Calculated properties

W on Zn's site with added H near the interface of amorphous Al2O3 on amorphous InGaZn4O7, 0.0 Å into the amorphous Al2O3 from interface 1 by TASK (remark: one site in one model; one charge is only metastable; the passivant doesn't stay bonded at the defect; includes a wider rearrangement of the stack; its depth differs with its charge; the same calculation in HSE06 missed its lab check) -> transition level above valence band of amorphous InGaZn4O7 (+2/+1) 3.30 eV
C_Hf near the a-HfO2/a-InGaZn4O7 interface, site in the amorphous HfO2 film, 1.2 Å off interface 1, CN = 5 (O) by DFT-HSE06 (remark: one site in one model; a metastable level; includes a wider rearrangement of the stack; involves a charge at which the stack's own anions bond to each other; this method missed its lab check) -> transition level above valence band of amorphous InGaZn4O7 (+2/+1) 2.29 eV, transition level below conduction band of amorphous InGaZn4O7 (+2/+1) 0.19 eV, transition level above valence band of amorphous HfO2 (+2/+1) 2.02 eV, transition level below conduction band of amorphous HfO2 (+2/+1) 3.53 eV